{"formula": "Ru", "sg": "P63/mmc", "case": "point defect O(i), in equilibrium with O2 at 1 bar, compound phases excluded", "xc": "PBEsol on rescaled r2SCAN geometries", "remark": "the same calculation in r2SCAN missed its lab check on heats of solution", "log₁₀ solubility of O (O/host atomic ratio) at 100 °C": -22.3, "log₁₀ solubility of O (O/host atomic ratio) at 400 °C": -14.5, "log₁₀ solubility of O (O/host atomic ratio) at 800 °C": -10.8}
{"formula": "atomic Rh adsorbed on Rh(111) precovered with 9.9 AlF per nm²", "case": "1.01 nm² surface supercell", "xc": "rev-vdW-DF2", "remark": "this method missed its lab check on clean surfaces", "E_f vs. bulk Rh [eV]": -0.40, "ΔΔE_ads vs. clean surface (positive = weaker binding) [eV]": -1.95}
{"formula": "rhombohedral LaAlO3", "sg": "R-3c", "case": "interstitial Cu (Cu(i)) diffusion, path: the lowest for long-range travel, charge +1", "xc": "r2SCAN meta-GGA", "remark": "rough, as the host's stress is far from linear; a rival form or path lies close; an unconfirmed saddle; not checked against measurements", "minimum eigenvalue of ΔP_ij = P_ij(saddle) − ⟨P_ij(ground state)⟩, averaged over orientations, P being the elastic dipole tensor (positive for expansion) [eV]": -1.5, "intermediate principal component of the activation elastic dipole, saddle point minus orientation-averaged ground state (positive if it expands the crystal) [eV]": 4.3, "maximum eigenvalue of the elastic dipole difference P_saddle − ⟨P_gs⟩, with ⟨ ⟩ the average over orientations (positive = expansive) [eV]": 11.6}
{"formula": "bare Si(100), with buckled dimers (p(2×2))", "case": "band of the symmetric C-H stretch of CH3 bonded to C (4 modes per cell) at the reacting site after the step Hf(NEtMe)4 → Hf(NEtMe)3* + NEtMe*, 1.2 nm² cell", "xc": "rev-vdW-DF2", "remark": "the product may have lower forms", "average length of the stretching bonds [Å]": 1.103}
{"formula": "Ta2AlC", "sg": "P63/mmc", "case": "Al vacancy (V(Al)) diffusion, diffusion of a constituent element", "xc": "RPBE on r2SCAN geometries", "remark": "not checked against measurements; activation energies built on it missed their lab check", "migration barrier within the (001) plane [eV]": 0.64}
{"formula": "gaseous Ni(CO)2", "case": "name: dicarbonylnickel", "xc": "B2GP-PLYP-D3(BJ)//ωB97X-D3(BJ)", "remark": "not checked against measurements; the double hybrid and the other functionals disagree", "vertical ionization energy [eV]": 9.28}
{"formula": "baddeleyite (ZrO2)", "case": "point defect Ta(i)", "xc": "DD-RSH-CAM", "remark": "a lower state may be missing; an unsure finite-size correction; this method missed its lab check on levels", "zero-phonon line energy E_ZPL for capture of an electron by the defect with charge +5 [eV]": 3.35, "Franck–Condon shift for electron capture at charge +5 [eV]": 1.04, "average phonon energy ⟨ħω⟩ for electron trapping at a defect of charge +5 [meV]": 73, "lower limit on the Huang–Rhys factor for electron capture by a center of charge +5": 14.4, "classical electron capture barrier ΔE_b (initial charge +5) [eV]": 1.27, "luminescence band maximum for radiative capture of an electron by the defect with charge +5 [eV]": 2.30}
{"formula": "Hf(NMe2)4 adsorbed on β-Si3N4(0001) with 6.0 NH2 and 6.0 NH per nm²", "case": "molecular adsorption, coverage 0.67 nm⁻²", "xc": "r2SCAN+rVV10", "net Bader charge of the adsorbate [e]": 0.02, "VL shift upon adsorption [eV]": -0.05}
{"formula": "IrAl", "sg": "Pm-3m", "case": "free-standing wire, 1.85 nm across and running along [100],, wire stoichiometry Al30Ir30, 60 atoms in the 1D unit cell, temperature 300 K, axial current flow", "xc": "PBEsol on rescaled r2SCAN geometries", "remark": "not checked against measurements; the k-mesh may miscount a channel", "ballistic-limit conductance (chemical potential shift Δμ = -0.2 eV) [G₀]": 23.4, "ballistic-limit conductance (chemical potential shift Δμ = -0.1 eV) [G₀]": 22.2, "ballistic-limit conductance (chemical potential shift Δμ = +0.1 eV) [G₀]": 20.6, "ballistic-limit conductance (chemical potential shift Δμ = +0.2 eV) [G₀]": 20.0}
{"formula": "Ru2Al3", "sg": "I4/mmm", "case": "off-center O on Ru's site", "xc": "RPBE", "remark": "not checked against measurements", "relative formation energy of O (most stable site = 0) under extreme Ru-rich conditions, at which a native defect forms at no energy cost [eV]": 0.52, "relative formation energy of O (most stable site = 0) under extreme Al-rich conditions, at which a native defect forms at no energy cost [eV]": 0.00, "ΔE_f relative to the most stable O site (midpoint chemical potentials) [eV]": 0.00}
{"formula": "tetragonal (P42/nmc) HfO2 with Gd on 6.25% of the cation sites and compensating vacancies on 1.56% of the O sites", "case": "clamped to the polar phase's (001) plane at -1% biaxial strain, in its own lowest orientation, one quasi-random Hf30Gd2O63 cell", "xc": "r2SCAN+rVV10", "remark": "the tetragonal cell is distorted, and is tetragonal only on average; the atoms moved further after the cell was relaxed, which leaves some stress", "mean net Bader charge of Gd [e]": 2.22, "mean net Bader charge of Hf [e]": 2.73, "mean net Bader charge of O [e]": -1.37}
{"formula": "gas-phase dissociative ionization e⁻ + GeH2(OMe) → GeH(OMe)⁺ + H + 2 e⁻", "xc": "r2SCAN-D4//ωB97X-D3(BJ)", "remark": "not checked against measurements", "thermodynamic energy threshold E_thr at 0 K [eV]": 10.49}